α-Al₂O₃, S replacing O, charge +1, spin 1/2, about C2 symmetry, nucleus: S with 4 Al at 2.13 to 2.28 Å, part of the defect and with the most spin / PBEsol on HSE06 geometries (remark: this charge is never the stable one; the isotropic part lacks core polarization) / ³³S Fermi contact hyperfine coupling: 23.4 MHz / anisotropic ³³S hyperfine parameter b (A∥ = a + 2b): 62.0 MHz